MgCp2 adsorbed on bare MgO(100), coverage 0.71 per nm², intact by RPBE-D3//r2SCAN+rVV10 (remark: not checked against measurements) → adsorption energy, negative when adsorption is favourable -0.64 eV
amorphous mixed oxide of indium, gallium and zinc in the atomic proportions 4:1:1, In atom (bonded to 5 O at 2.03 to 2.41 Å), pristine structure from quench run 3 by HSE06 on r2SCAN geometries (remark: such values missed their lab check, which had only other elements; a learned potential made the glass) → QCC C_Q for In-115 -344 MHz
overall reaction Ti(C6H6)2(g) + 4 SiHCl3(g) = TiSi2(s) + 2 C6H6(g) + 2 SiCl4(g) + 4 HCl(g) by CCSD(T) with measured sublimation enthalpies and rev-vdW-DF2's formation energy of the solid → ΔH(298 K) of reaction 1.25 eV
wurtzite CdS in P63mc, Ru on Cd's site by G0W0@r2SCAN + r2SCAN+rVV10 relaxation energies (remark: less sure for a partly filled d or f shell; not converged with the cell's size; not checked against measurements) → (+2/+1) level relative to the valence band maximum 1.00 eV
monoclinic hafnium(IV) oxide in No. 14, Br(O) center, O sublattice position coordinated by 3 Hf atoms, mean separation 2.08 Å, total spin magnetization 0 μB (charge state +1), 1 μB (charge state 0) by r²SCAN (remark: such values missed their lab check) → E(q = +1, Req of q = 0) − E(q = +1, Req of q = +1) 0.81 eV, Huang–Rhys S of the final charge state +1 after a vertical transition at the geometry of charge state 0 20, effective mode energy in charge state +1, one-dimensional +1/0 configuration coordinate 32 meV, effective mode energy in charge state 0, one-dimensional +1/0 configuration coordinate 25 meV
reaction of H3PO4 with WO2(OH)–OWO2OH (model compound for WO3) that cleaves the W–O linkage in aqueous solution, 3 additional explicit waters, etchant concentration 1 mol L⁻¹, via initial coordination of the entering ligand to the metal, not the lowest route located by r2SCAN-D4/SMD//B3LYP-D4 (remark: this method missed its lab check; the metal has fewer neighbors than in many solids, so may react far more easily than its film; the metal may hold too few waters; ωB97M-V's barriers on metals are below measured ones; forms with a further bridge, which can be much lower, were left out) → maximum Gibbs energy rise from the reactants or any minimum to a later transition state at 25 °C 40.3 kJ mol⁻¹
amorphous mixed oxide of indium, gallium and zinc in the atomic proportions 2:3:1, O atom (neighbours Ga at 1.83 Å (which has 4 O), Ga at 1.94 Å (5 O), Zn at 2.25 Å (5 O), In at 2.38 Å (6 O); 2.39 Å from the defect) at an O vacancy (charge +2; the missing O was bonded to 2 Ga and 1 Zn; nearest metals Zn at 1.6 Å, Ga at 2.4 Å, Ga at 2.7 Å, Zn at 3.5 Å and Ga at 3.5 Å) by r2SCAN ΔSCF (remark: not checked against measurements; a learned potential made the glass; without the cell's charged background, about 0.2 eV higher per unit of positive charge) → O 1s core-level shift (CLS) from the mean O binding energy in the pristine film 0.12 eV
gaseous IrBr(CO), name: bromo(carbonyl)iridium by PBE0-D3(BJ)//ωB97X-D3(BJ) (remark: the singlet is spin-contaminated, so the true gap is probably about twice this) → singlet–triplet splitting ΔEST (singlet minus triplet, no ZPE) 0.25 eV
single Ti atom on a suspended 1T-PtSe2 monolayer containing a single Pt vacancy, landing site when arriving from above by r2SCAN+rVV10 (remark: the atom pulls one of the sheet's from its place) → Bader charge on the Ti atom 1.73 e, Hirshfeld atomic spin moment, Ti 0.00 μB, total magnetic moment 0 μB, shortest Ti–Se distance d_min 2.48 angstrom
hexagonal rhenium in No. 194, In_Re at the (0001) I2 stacking fault by r²SCAN (remark: this method missed its lab check; the reference site may not be converged) → change in fault energy per 1% of sites, estimated for a dilute random solid solution -4.2 mJ/m²
amorphous Si2N2O, one Ar atom, at one cell's lowest site, centred 2.53 Å from the nearest atom of the undisturbed glass, closest contact Ar to O 2.70 Å, at rest by r2SCAN+rVV10 (remark: a learned potential made the glass) → Ar Bader charge -0.02 e, displacement of the most displaced atom of the amorphous host 0.19 angstrom, glass strain energy 0.15 eV
amorphous In-Ga-Zn oxide (In:Ga:Zn = 3:1:2), O atom (bonded to 2 In and 2 Zn; 3.28 Å from the defect) at interstitial H (charge +1; as a hydroxyl; nearest metals In at 2.6 Å, In at 2.7 Å, In at 2.7 Å, Zn at 2.9 Å and Ga at 3.0 Å) by HSE06 on r2SCAN geometries (remark: such values missed their lab check; a learned potential made the glass; the structure isn't a minimum in HSE06; the sign means little, as η is near 1) → electric quadrupole coupling constant C_Q of the O-17 nucleus -1.69 MHz
atomic I adsorbed on Al-terminated RuAl(100) precovered with 20.5 O per nm², 1.07 nm² cell by rev-vdW-DF2 (remark: this method missed its lab check on clean surfaces; the surface itself rearranges; the layer rearranges into a lower form than its reference; may include a further rebuilding of the surface) → surface binding energy of the adsorbate, Eb (negative if bound) -2.08 eV, change in adsorption energy relative to the clean surface (positive = weaker binding) 1.03 eV
amorphous phase of InGaZnO4 (3 K/ps quench), In atom (bonded to 5 O; 3.20 Å from the defect) at an O vacancy (charge 0; the missing O was bonded to 1 In and 2 Ga; nearest metals Ga at 1.5 Å, Ga at 1.7 Å, In at 2.4 Å, In at 3.2 Å and Ga at 3.6 Å) by LAK on r2SCAN geometries (remark: such values missed their lab check, which had only other elements; a learned potential made the glass) → QCC C_Q for In-115 -169 MHz
the reaction Mo(CH2CHCH2)Cp(CO)2* → Mo(CH2CHCH2)(CO)2* + (Cp)* on Mo(110) precovered with 1.7 CH2CHCH2 per nm², 1.75 nm² cell by optB88-vdW//rev-vdW-DF2 (remark: the same calculation in rev-vdW-DF2 missed its lab check on clean surfaces' barriers; an adsorbed state may be short-lived; a lower path may have been missed; only an estimate, as no saddle converged; DFT didn't follow the whole path) → intrinsic activation energy of the surface step, from the adsorbed reactant 2.81 eV
gas-phase dissociative electron attachment e⁻ + BMe2(NEtMe) → BMe2⁻ + NEtMe by PBE0-D3(BJ)//ωB97X-D3(BJ) (remark: not checked against measurements) → minimum energy thermochemically required for the reaction at 0 K 5.17 eV
gas-phase dissociation Al(iPr)Cl2 → Al(iPr)Cl + Cl by r2SCAN-D4//ωB97X-D3(BJ) (remark: not checked against measurements) → bond dissociation energy D_0 4.98 eV
perovskite cell of 8 CaTiO3 units with co-substitution of 1 Ti by Ga and 1 O by F, lowest-energy config. found, stress = 0, SG P1, pseudocubic a ≤ b ≤ c by r2SCAN+rVV10 (remark: this method missed its lab check; functionals disagree on how polar it is; the cell is polar, so this may be a frozen ferroelectric's response) → soft-mode wavenumber along a 126 1/cm, soft-mode frequency along the b axis 78 1/cm, soft-mode frequency ωs in the c direction 78 1/cm, proportion of the ionic dielectric response along a arising from the soft phonon 0.26, fractional soft-mode contribution to ε_ion along b 0.14, soft-mode dielectric strength normalised to the sum over all polar phonons (E ∥ c) 0.61
cubic gallium monoarsenide, Au(Ga) center, in the q = -2 charge state by GGA-PBEsol (remark: from a small supercell, whose images affect the defect strongly) → isotropic on-site force constant of Au 6.8 eV/Å²
SiOCH model surface of methylated a-SiO2 (2.8 Si-CH3/nm², 1.4 OH/nm²), (tert-butylimido)tris(dimethylamido)tantalum adsorbed on a full inhibitor layer of (dimethylamino)trimethylsilane (bound by SiMe3(NMe2) + H* → SiC3H9* + C2H7N; 0.7 per nm²), lateral cell area: 1.45 nm² by rev-vdW-DF2//r2SCAN+rVV10 (remark: not checked against measurements; one patch of a glass that a learned potential made; the slab may have a lower form) → adsorption energy for molecular (undissociated) adsorption, negative if favorable -0.86 eV
gaseous GaCl2(NEtMe)⁺, doublet, cation of: dichloro(ethylmethylamido)gallium by ωB97X-D3(BJ) → central atom–ligand distance d(Ga–Cl) 2.075 angstrom, internuclear separation R(Ga–N) 1.957 angstrom, ∠Cl–Ga–Cl 134 degrees, Cl–Ga–N interatomic angle 113 degrees
amorphous Al2O3 on an amorphous InGaZnO4 substrate, O atom (bonded to 1 Ga at 1.92 Å, 1 Zn at 2.10 Å and 2 In at 2.15 to 2.29 Å; 6.9 Å into the amorphous InGaZnO4 from the interface) in a stack by PBEsol ΔSCF on HSE06 geometries (remark: atoms' shifts narrowly missed their lab check; one small model of the interface) → ΔEB(O 1s) referenced to the average line position inside the a-InGaZnO4 layer -0.08 eV, initial-state ΔBE(O 1s) vs. mean line in the a-InGaZnO4 interior -0.08 eV, final-state contribution to the O 1s core-level shift relative to the mean line inside the amorphous InGaZnO4 0.00 eV
S substituting for Se in free-standing monolayer GaSe by rev-vdW-DF2 (remark: such values missed their lab check) → (0/-2) level relative to the valence band maximum 2.82 eV, (0/-2) level's depth below the conduction band minimum -0.96 eV, (0/-2) charge transition level relative to the vacuum level -3.19 eV
monoclinic AuAl in No. 11, crystal structure from r2SCAN, cell edges b, a, c in order of increasing length by HSE06 + Boltzmann transport with a constant mean free path (remark: the same calculation in r2SCAN missed its lab check; a component's sign depends on the scattering that is assumed; so anisotropic that a polycrystal's value can lie far from the mean) → ordinary RH at 295 K (low-field limit, directional average, negative if electron-like) 0.562 ×10⁻¹⁰ m³/C
gas-phase reaction RuHF4 → RuF3 + HF by PBE0-D3(BJ) (remark: not checked against measurements; a lower saddle may have been missed) → one-step enthalpy of the transition state relative to the reactants at 298 K 64.4 kJ mol⁻¹, one-step entropy change on activation at 298 K and 1 bar 12 J/(mol K)
β-carborundum, Y(C) center, charge state +3, off-center Y, free-carrier scattering neglected, defect concentration 1×10²⁰ cm⁻³ by HSE06 (partly with r2SCAN force constants) + T-matrix and Boltzmann transport (remark: the same calculation in r2SCAN missed its lab check on dopants that give free carriers; may not be converged in the phonon mesh; from a small supercell, whose images affect the defect strongly) → LTC at room temperature with the defect modelled solely by its mass difference ΔM 223 W/(m·K)
the reaction Al(CH3CH(CH2)CH3)2(Me-amd)* → Al(CH3CH(CH2)CH3)(Me-amd)* + CH3CH(CH2)CH3* on Al/Ir-terminated IrAl(110), Me-amd: N,N'-dimethylacetamidinate by r2SCAN+rVV10//rev-vdW-DF2 (remark: this method puts whole depositions too far uphill) → ΔE of reaction with adsorbates at infinite separation -0.59 eV
cubic BAs in F-43m, interstitial F, charge -1 by GGA-PBEsol → F–As distance to the 4 nearest As neighbors 2.13 angstrom, radial force constant kr between F and each of its 4 nearest As neighbours 3.4 eV/Å², F–B distance to the 6 nearest B neighbors 2.44 angstrom, radial force constant kr between F and each of its 6 nearest B neighbours 2.4 eV/Å²
C49 zirconium disilicide, (011) single crystal, in-plane transport perpendicular to [100], fully diffuse surface scattering (p = 0) by r2SCAN + a Boltzmann size-effect model (remark: not checked against measurements; its bulk resistivity comes from a calculation that missed its lab check) → thin-film resistivity at 295 K and 5 nm thickness 76.0 μΩ-cm, thin-film resistivity at 295 K and 10 nm thickness 55.3 μΩ-cm, thin-film resistivity at 295 K and 20 nm thickness 43.9 μΩ-cm
borophosphosilicate glass (Si28B6P4O75, B:P:Si = 3:2:14), one HF molecule, solute at rest in its lowest-energy site in one amorphous cell, centred 2.58 Å from the nearest atom of the solute-free host, minimum solute–host separation r(H–O) = 1.56 Å by r2SCAN+rVV10 (remark: the glass is a bond-switching model; for the intact gas, which may also react with the glass) → maximum guest harmonic frequency in the frozen-host approximation 3110 1/cm, 2nd highest guest harmonic frequency in the frozen-host approximation 860 1/cm, 3rd largest harmonic wavenumber of the guest species with the host immobilized 830 1/cm, 4th highest harmonic frequency from the guest-only partial Hessian 230 1/cm, 5th highest harmonic frequency from the guest-only partial Hessian 90 1/cm, 6th highest harmonic frequency from the guest-only partial Hessian 80 1/cm
surface reaction H2(ads) + F(ads) → HF(ads) + H(ads) on Si-terminated IrSi(011) (b < a < c setting) by rev-vdW-DF2 → H–H distance at the transition state (breaking bond) 1.10 angstrom, length of the forming H-F bond in the transition state 1.16 angstrom, imaginary frequency of the transition state (magnitude, rigid slab) 950 1/cm, q_Bader(ads) at the TS -0.78 e, ΔE_ZPE‡ for the forward reaction 0.02 eV
hexagonal zirconium boride in No. 191, structure type AlB2, shear plane (0001), shear direction [1-100], other σij = 0 by RPBE → true stress in shear at 1.4% strain 3.38 GPa, true stress in shear at 3.5% strain 8.38 GPa, true stress in shear at 7% strain 16.3 GPa, true stress in shear at 10.5% strain 23.4 GPa, true stress in shear at 14% strain 29.4 GPa, true stress in shear at 17.5% strain 34.1 GPa